## gas-phase protonolysis TS for TaHI4 + H2 → TaH2I3 + HI, singlet path
ωB97X-D3(BJ) results
breaking tantalum–iodine bond distance: 3.05 Å
Mayer bond order of the scissile tantalum–iodine bond: 0.45
breaking H–H bond length: 1.58 Å
Mayer bond order of the breaking H-H bond: 0.04
d(Ta–H) of the forming bond: 1.77 Å
Mayer bond order of the forming Ta-H bond: 0.87